Calculated properties

SnGe₃ (C2), neutral vacant Ge site (site 5 of 5), 36-atom host supercell / r2SCAN / density of states N(E) averaged over approximately EF ± 0.4 eV 0.187 states/eV per atom
Ca₂ScRh₇P₃ (I4̄m2), Y dopant on a Ca site, 1 in every 4 substituted / MS-B86bl / density of states N(E) averaged over approximately EF ± 0.4 eV 0.594 states/eV per atom
MnAl6 (Cmcm), Si substituting for Al (site 2 of 3), 8.33% Si / mBEEF / density of states N(E) averaged over approximately EF ± 0.4 eV 0.324 states/eV per atom
Ca₂GaAl₂ (C2/m), Zn dopant on a Ga site, 1 in every 6 substituted / r2SCAN / density of states N(E) averaged over approximately EF ± 0.4 eV 0.439 states/eV per atom